[ωB97X-D3(BJ)] gaseous Hf(CH3CH2NCH3)4: dipole moment μ = 0.20 D
[r2SCAN] interfacial Cu in the Ir(111)/Si3N4(0001) coincidence interface (beta polymorph of Si3N4), 1 solute per 1.60 nm², 25:3 surface unit cell match, twist angle 30°, Si3N4 strain 3.2% and 3.2% (remark: this method missed its lab check; an idealized interface, with no sites tried inside the Si3N4; may not be fully relaxed; includes a transfer of charge that parted faces wouldn't have): Rice-Wang change in work of separation per solute atom, solute on the Si3N4 fracture surface (negative if embrittling) = 1.16 eV, W_sep(segregated) − W_sep(clean) per unit area, solute on the Si3N4 fracture surface = 0.12 J/m²
[rev-vdW-DF2//r2SCAN+rVV10] amorphous SiO2 with 4.1 OH per nm², reaction BuPO3H2 → O2P(OH)Bu* + H* (by O-H scission, opening one of the surface's Si-O bonds; BuPO3H2 = butylphosphonic acid), 1.45 nm² cell (remark: not checked against measurements; one patch of a glass that a learned potential made; the slab has a lower form): energy of the adsorbed products relative to the separated reactants, with surface annealing = -1.16 eV
[r2SCAN+rVV10] a shorted capacitor of wurtzite AlN (0001) between Cu(001) electrodes, 8 cation planes thick, fcc Cu strained to fit the film, abrupt single-domain model, at the interface that the polarization points toward (remark: not checked against measurements; the electrode is strained by up to 6.4%): Al(film)–Cu(electrode) contacts per unit interface area = 31.2 per nm², minimum distance between Al in the film and Cu in the electrode = 2.58 angstrom, average contact length d_avg from aluminum in the film to copper in the electrode = 2.73 angstrom
[r2SCAN with a full core hole] a-InGaZnO (In:Ga:Zn = 1:1:2), O atom (of a hydroxyl; neighbours Ga at 1.87 Å (which has 4 O), Zn at 1.93 Å (4 O); H at 1.012 Å; 1.01 Å from the defect) at interstitial H (charge +1; as a hydroxyl; nearest metals Zn at 2.3 Å, Ga at 2.4 Å, Ga at 2.7 Å, Zn at 2.9 Å and Zn at 3.1 Å) (remark: such values missed their lab check; a learned potential made the glass; includes a lasting rearrangement of the glass): O K-edge absorption onset shift relative to the same atom without the defect = 1.64 eV, O K-edge absorption centroid shift relative to the same atom without the defect = 1.18 eV
[rev-vdW-DF2//r2SCAN+rVV10] Cu(111) slab, initially bare, with Br surface coverage of 6.1 atoms per square nanometre, reaction 1/2 Br2(g) → Br(surface), 0.66 nm² surface cell (remark: r2SCAN+rVV10 missed its lab check): average reaction energy from zero to this coverage = -1.86 eV, average ΔE of reaction over the coverage range from 4.6 per nm² to the present coverage = -1.91 eV
[scalar-relativistic ωB97M-V] isolated neutral Sr–La atom pair, most stable electronic state found within the spin-unrestricted approach (remark: unlike r2SCAN's): net unpaired electron count at an internuclear distance of 1.5 Å = 3, net unpaired electron count at an internuclear distance of 2.2 Å = 1, net unpaired electron count at an internuclear distance of 2.4 Å = 1, net unpaired electron count at an internuclear distance of 2.6 Å = 1
[r2SCAN] HfO2 (space group P21/c), cleavage on the (100) plane, baddeleyite structure, axes a < b < c, β = 100°, cut between atomic planes 0.72 Å apart, with O outermost on both sides (remark: not checked against measurements): relaxed W_sep (1×1 cell, total for the two surfaces) = 3.91 J/m², rigid W_sep (both faces together, unrelaxed) = 4.97 J/m², peak tensile stress in unrelaxed cleavage = 40.7 GPa, opening displacement at peak traction = 0.45 angstrom, unrelaxed work of separation per bond broken = 2.12 eV
[rev-vdW-DF2] Mo(CH2CHCH2)Cp(CO)2 adsorbed on Mo(110) precovered with 1.7 (Cp) per nm², surface cell area 1.75 nm² (remark: this method missed its lab check on clean surfaces; an adsorbed state may be short-lived; it may split as it lands): shift in adsorption energy vs. the clean surface (positive if weaker) = 0.12 eV
[HSE06] O vacancy near the o-Hf0.5Zr0.5O2(100)/a-Al2O3 interface, 0.0 Å deep in the a-Al2O3 layer measured from interface 1, bonded to 2 Al, 1 Hf and 1 Zr (remark: one site in one model; this method missed its lab check): trap energy above the o-Hf0.5Zr0.5O2 valence band maximum, +1/0 transition = 4.49 eV, transition level below conduction band of orthorhombic Hf0.5Zr0.5O2 (+1/0) = 1.08 eV, E(+1/0) − EV, with EV of amorphous Al2O3 = 4.16 eV, (+1/0) charge transition level below the CBM of amorphous Al2O3 = 1.28 eV
[r2SCAN-D4//ωB97X-D3(BJ)] the gas-phase dissociative ionization e⁻ + SiCl2(NH2) → SiCl(NH2)⁺ + Cl + 2 e⁻ (remark: not checked against measurements): thermochemical threshold Eth(0 K) = 11.71 eV
[PBEsol (partly with r2SCAN force constants) + T-matrix and Boltzmann transport] wurtzite AlN (space group P63mc), C on N's site, charge -1, no free-carrier scattering, 1e20 defects/cm³, 300 K, relaxation-time approximation (remark: the same calculation in r2SCAN missed its lab check on dopants that give free carriers; the defect's scattering is probably a little low; the change in the bonds probably reaches beyond the atoms calculated): phonon frequency at 50% cumulative lattice thermal conductivity = 4.7 THz, phonon mean free path at 50% cumulative thermal conductivity = 270 nm